{"compound": "Cs6TeI2Br2", "space_group": "C2/m", "method": "r2SCAN+rVV10", "calculated VBM–CBM gap [eV]": 1.8}
{"compound": "SrCdOSe", "space_group": "P6_3mc, hexagonal", "method": "r2SCAN shifted to the HSE06 gap", "refractive index in the long-wavelength limit": 2.19, "high-frequency relative permittivity": 4.79, "n at 589 nm": 2.33, "Δn(λ → ∞)": 0.070, "birefringence at 589 nm": 0.113, "energy at which direct absorption first reaches 1 per micrometre [eV]": 2.48}
{"compound": "BaSn2S4", "space_group": "Pnma", "method": "r2SCAN+rVV10", "average volume per atom [Å3/atom]": 31}
{"compound": "Ca2Cu3AuAl4", "space_group": "P-4m2", "method": "r2SCAN", "C11 [GPa]": 122, "C12 [GPa]": 44.9, "C13 [GPa]": 66.1, "C33 [GPa]": 119, "C44 [GPa]": 34.1, "C66 [GPa]": 33.7}
{"compound": "HfCu2Ga3", "space_group": "Cmmm, orthorhombic", "method": "r2SCAN", "volume-normalized absorption cross section of a small nanosphere in water (400–700 nm) [μm²/μm³]": 13, "volume-normalized absorption cross section of a small nanosphere in water (700–1350 nm) [μm²/μm³]": 5.9}
{"compound": "Co3GeSe5", "space_group": "P2/m, monoclinic", "method": "r2SCAN", "heat of formation [eV/atom]": -0.3}
{"compound": "BiMnGaO5", "space_group": "Pbam, orthorhombic", "method": "r2SCAN+U shifted to the HSE06 gap", "refractive index in the long-wavelength limit": 2.40, "high-frequency relative permittivity": 5.76, "n at 589 nm": 2.54, "Δn(λ → ∞)": 0.090, "birefringence at 589 nm": 0.116, "energy at which direct absorption first reaches 1 per micrometre [eV]": 2.72}
{"compound": "WFe2Be", "space_group": "Fm-3m, cubic", "method": "r2SCAN", "magnetic moment [μB per atom]": 0.0}